Calculated properties

- orthorhombic Hg2ZnSeTe2 (Imm2), -3.6% uniaxial deformation along [100], cell otherwise fixed: SOGGA11 lowest optical phonon at the zone centre (negative if imaginary) -27.48 cm⁻¹
- cubic potassium tantalum oxide, applied [110]–[001] shear of +1.2%: DFT-HSE06 calculated band gap 3.50 eV [lab value: unstrained KTaO3 (perovskite, Pm-3m): band gap 3.5 eV (approximate)]
- trigonal NiAuBi2 (P-3m1), in the unit cell of NiAuSn2: r²SCAN+rVV10 density of states within about 0.2 eV of the Fermi level 0.384 states/eV per atom
- hexagonal LaPdSi (P-6m2): DFT-PBEsol (remark: without LO-TO splitting) highest zone-center phonon 307 cm-1
- tetragonal AgMn2GaTe4 (I-42m): HISS lowest optical phonon at the zone centre (negative if imaginary) 41.07 cm⁻¹
- GaN (gallium(III) nitride), under biaxial strain of +3% in the (10-10) plane, other dimensions fixed: GAM lowest optical phonon at the zone centre (negative if imaginary) 134.2 cm⁻¹
- LaCu2Al (R-3m): DFT-PBEsol lowest optical phonon at the zone centre (negative if imaginary) 103.9 cm⁻¹
- orthorhombic SiTe2 (silicon ditelluride) (Ibam), (001) biaxial strain, ε = +0.75%: rVV10 energy relative to the unstrained cell 0.306 meV/atom, mean in-plane stress, positive in tension 0.204 GPa
- Cs2ZrCl4Br2 (C2/m): vdW-DF2 shear modulus (Hill average) 7.33 GPa, Young's modulus (Hill average) 19.14 GPa, Poisson's ratio (Hill average) 0.306, longitudinal speed of sound in a polycrystal 2.718 km/s, transverse speed of sound in a polycrystal 1.436 km/s
- Cd5S2Se2Te (R3m): DFT-r2SCAN volume 22.8 Å³/atom
- La3PAs2 (Immm): DFT-PBEsol bulk modulus 73 GPa
- In2AlGaP2Sb2 (Pm): AM05 volume 27.0 Å³/atom
- zinc-blende GaP (F-43m): evGW@r²SCAN calculated band gap 2.44 eV [lab value: band gap 2.27 eV (zincblende, 300 K, indirect)]
- BeZn3S3Se (R3m): DFT-PBEsol hole mass (harmonic mean over directions) 0.437 m_e, shear modulus (Hill average) 38.22 GPa, Young's modulus (Hill average) 98.73 GPa, elastic constant C11 137.7 GPa, elastic constant C12 52.84 GPa
- hexagonal AlTiSiN (P6_3mc): SCAN+rVV10 formation energy -0.49 eV/atom
- InAl4SbAs4 (R3m), -1% biaxial strain in the (11-20) plane: HSEsol+SOC calculated smallest direct gap 1.258 eV, energy relative to the unstrained cell 2.230 meV/atom, mean in-plane stress, positive in tension -1.460 GPa